Calculated properties

formula	space group	system	functional	remark	substitution energy [eV]
tetragonal Sc2GaAl3N6	P4mm	Pb_Al defect (site 3 of 3), sublattice concentration 1/12	r²SCAN+rVV10	-	6.71
rhombohedral SnZrCl6	R-3	Al_Sn defect, sublattice concentration 1/4	r2SCAN meta-GGA	doubtful	-0.62
rhombohedral Y3ScO6	R-3	Ge_Sc defect (site 1 of 2), sublattice concentration 1/4	r²SCAN+rVV10	-	7.39
monoclinic Pt4Ni2GeSi2	Pm	In_Si defect (site 2 of 2), sublattice concentration 1/8	DFT-LDA	doubtful: it includes the strain energy of another functional's geometry	2.21
InGaSe2	R3m	Cd substituting for Ga (site 1 of 2), 1 in 8	PBEsol+D3(BJ)	doubtful: it includes the strain energy of another functional's geometry	0.90
monoclinic Sb8Te3	C2/m	I_Te defect (6-fold site), sublattice concentration 1/9	optB86b-vdW	doubtful: it includes the strain energy of another functional's geometry	-0.14
monoclinic InGa2Al3Sb6	Cm	Si_Ga defect (site 2 of 2), sublattice concentration 1/6	PBEsol+D3(BJ)	doubtful: it includes the strain energy of another functional's geometry	1.06
trigonal Sc3HfC2Sb2	P3m1	Lu_Sc defect (site 2 of 3), sublattice concentration 1/12	DFT (PBEsol)	-	0.22
NbS3-I	-	Ge_S defect (site 4 of 6), sublattice concentration 1/24	rVV10	-	2.38
monoclinic SrSnGeO5	C2/c	Si_Sn defect, sublattice concentration 1/4	r²SCAN+rVV10+SOC	-	-2.32
InAl5P3Sb3	P3m1	Zn substituting for In, 1 in 4	HSE06 hybrid DFT	doubtful: it includes the strain energy of another functional's geometry	-0.43
monoclinic ZrTiSe4	P2/m	In_Ti defect, sublattice concentration 1/4	PET-OMAD-S (machine-learned potential)	doubtful: it includes the strain energy of another functional's geometry	2.78
tetragonal CuHf2Bi3	P-4m2	Sb_Bi defect (8-fold site), sublattice concentration 1/12	HSE06 hybrid DFT	-	-0.65
Cd3Hg2SeTe4	R3m	Cl substituting for Te (next to 1 Cd and 3 Hg), 1 in 16	BEEF-vdW	-	-0.58
tetragonal AuAg2GeSe4	I-4	Li_Ag defect (site 2 of 2), sublattice concentration 1/8	AM05	doubtful: it includes the strain energy of another functional's geometry	-1.85
trigonal Sn3GeSSe7	P3m1	Te_Se defect (site 7 of 7), sublattice concentration 1/28	DFT-LDA	doubtful: it includes the strain energy of another functional's geometry	0.59
orthorhombic TiWCoPt	Pmmm	Ir_Pt defect, sublattice concentration 1/8	DFT (PBEsol)	-	0.24
cubic RuCu3Al8	Pm-3m	Pd_Cu defect, sublattice concentration 1/6	PET-MAD-S 1.6 (machine-learned potential)	-	-1.30
trigonal SnHgS2	P-3m1	Pb_Sn defect, sublattice concentration 1/9	MACE-MPA-0+D3(BJ) (machine-learned potential)	-	0.73
C15 TiCo2	Fd-3m	Cu_Co defect, sublattice concentration 1/16	HSE06 hybrid DFT	-	-0.13
monoclinic CaLa3Pt8	Cm	K_La defect (next to 1 Ca, 3 La and 12 Pt), sublattice concentration 1/9	r2SCAN meta-GGA	-	2.09
Zr5Pb3Sn	P63/mcm	Al substituting for Sn, 1 in 4	DFT (PBEsol)	-	0.14
cubic Sc4Rh7Ge6	Im-3m	Mg_Sc defect, sublattice concentration 1/8	PET-OMat-S (machine-learned potential)	-	1.40
triclinic Sn2GeSi2	P1	As_Si defect (site 2 of 4), sublattice concentration 1/12	HSE06 hybrid DFT	doubtful: it includes the strain energy of another functional's geometry	0.53
cubic Sc2Ir6B	Fm-3m	Nb_Sc defect, sublattice concentration 1/8	rev-vdW-DF2	doubtful: it includes the strain energy of another functional's geometry	0.29
tetragonal TlS	I4/mcm	Cd substituting for Tl (4-fold site), 1 in 16	optB88-vdW	doubtful: it includes the strain energy of another functional's geometry	-0.60
tetragonal Ti2TaNbC4	I4/mmm	P_C defect (next to 2 Nb, 2 Ta and 2 Ti), sublattice concentration 1/16	PET-OMat-S (machine-learned potential)	-	1.70
trigonal InGa3Te3Se	P3m1	Bi_Se defect, sublattice concentration 1/4	BEEF-vdW	doubtful: it includes the strain energy of another functional's geometry	1.82
Al4PAs3	P3m1	Si substituting for As (site 2 of 3), 1 in 12	SevenNet-0 (machine-learned potential)	-	1.33
AcScO3	Imma	Sr substituting for Ac, 1 in 8	HSE06 hybrid DFT	doubtful: it includes the strain energy of another functional's geometry	4.57
SrRu2O6	P-31m	Os substituting for Ru, 1 in 6	r²SCAN+rVV10	doubtful: it includes the strain energy of another functional's geometry	-2.44
triclinic Ga3AlAs2Sb2	P1	Si_Ga defect (site 2 of 3), sublattice concentration 1/12	r2SCAN meta-GGA	-	1.29